[r²SCAN on HSE06 geometries] rutile SnO2 [P42/mnm], F on O's site next to a vacancy of Sn, charge -2, spin 1/2, about C1 symmetry: total spin population on the F atoms = 0.00 electrons, total spin population on the O atoms = 1.02 electrons, total spin population on the Sn atoms = -0.02 electrons
[r²SCAN-D4//ωB97X-D3(BJ)] gas-phase dissociative electron attachment e⁻ + 1-C6H12 → nPr + allyl⁻, parent molecule: 1-hexene, allyl: allyl radical (remark: not checked against measurements): Eth (thermochemical, 0 K) = 2.33 eV
[rev-vdW-DF2 on r²SCAN+rVV10 geometries] one Fe adatom on freestanding monolayer h-BN with a ring vacancy of six atoms (remark: the same calculation in r2SCAN+rVV10 missed its lab check): adsorption energy at the most stable site, relative to the isolated atom (positive = bound) = 4.99 eV, ΔE at the most stable site, relative to an adatom on the defect-free sheet = -4.70 eV
[LDA on r²SCAN geometries] Re [P63/mmc], coherent twin boundary on (10-11) (remark: not checked against measurements): planar fault energy = 413 mJ/m²
[HISS] an O vacancy with added NH near the interface of amorphous SiO2 on amorphous InGaZnO4 (model 2), 1.7 Å into the amorphous SiO2 from interface 1 (remark: one site in one model; includes a wider rearrangement of the stack; the passivant doesn't stay bonded at the defect; not checked against measurements): passivation reaction energy (negative if exothermic) exchanging atoms with N2 molecules and H2 molecules, Fermi level at mid-gap of amorphous InGaZnO4 = -1.60 eV, energy of the passivation reaction with NH3 that releases H2 (negative = exothermic), EF at midgap of amorphous InGaZnO4 = -0.37 eV
[transition-state theory on ωB97M(2)//PBE0-D3(BJ)] gas-phase reaction Mo(OtBu)6 + NH3 → Mo(NH2)(OtBu)5 + tBuOH (remark: not checked against measurements; the barrier from the reactants' complex may be much higher): log10(k′/s⁻¹), with k′ the pseudo-first-order rate constant at 100 Pa co-reactant and 200 °C = -19.5, log10(k′/s⁻¹), with k′ the pseudo-first-order rate constant at 100 Pa co-reactant and 300 °C = -16.0, log10(k′/s⁻¹), with k′ the pseudo-first-order rate constant at 100 Pa co-reactant and 400 °C = -13.4
[r²SCAN+rVV10] rearranged amorphous SiO2 surface with free OH at an adsorbed HF coverage of 4.1 nm⁻², 1.45 nm² cell (remark: a rebuilt layer, which a real surface needn't reach; one patch of a glass that a learned potential made): q_O from Bader analysis before modification, averaged over surface O that will bond to 1 added H = -1.67 e, post-modification mean Bader charge of surface O bound to 1 added H = -1.47 e, average initial length of the O–Si back bonds left unbroken by the modification, for surface O atoms that bond to 1 added H = 1.641 Å, ⟨d(O–Si)⟩ of the intact back bonds after modification for surface O bonded to 1 of the added H atoms = 1.623 Å
[ωB97M-V//ωB97X-D3(BJ)] gaseous Mo(cod)⁺, cation of: (1,5-cyclooctadiene)molybdenum (remark: a ground state's spin is unsure): lowest-energy spin multiplicity = 4
[RPBE] Mo, Mo-vacancy-assisted migration of Mo-site Mn, path: the lowest for long-range travel (remark: a rival form or path lies close; a doubtful electronic state; the same calculation in PBEsol missed its lab check): activation volume for migration (positive when the barrier increases with pressure) = -0.8 Å^3, dE_m/dε for in-plane biaxial strain, (110) plane (ε > 0 in tension, min. over orientations) = -32 meV/%, dE_m/dε for in-plane biaxial strain, (110) plane (ε > 0 in tension, max. over orientations) = 51 meV/%, smallest signed change in migration barrier per unit tensile strain over all orientations, uniaxial stress along [100] = -5 meV/%, max. dE_m/dε over orientations (uniaxial stress ∥ [100], tensile ε > 0) = 12 meV/%
[scalar-relativistic MP2] an isolated pair of neutral H and V atoms, lowest electronic state found, relative to the separate atoms (remark: not checked against measurements): interatomic potential at 0.6 Å = 37.30 eV, interatomic potential at 0.7 Å = 21.87 eV, interatomic potential at 0.8 Å = 12.92 eV, interatomic potential at 0.9 Å = 7.446 eV, interatomic potential at 1 Å = 3.889 eV, interatomic potential at 1.1 Å = 1.522 eV
[DD-PBE0 on HSE06 geometries] Si, divacancy (v_Si–v_Si), charge +1, spin 1/2, about C2h symmetry, nucleus: Si with 3 Si at 2.36 to 2.44 Å, 3.7 Å from the atom with the most spin, mean of 4 alike (remark: the ground state is unsure; not the lowest state that a search found; the isotropic part lacks core polarization): isotropic hyperfine constant a(²⁹Si) = -26.0 MHz, b(²⁹Si) (A∥ = a + 2b) = 0.92 MHz
[CCSD(T)//PBE0-D3(BJ)] gas-phase reaction InEt3 + H2S → InEt2(SH) + C2H6 (remark: not checked against measurements): ΔrH(298 K) = -136.4 kJ mol⁻¹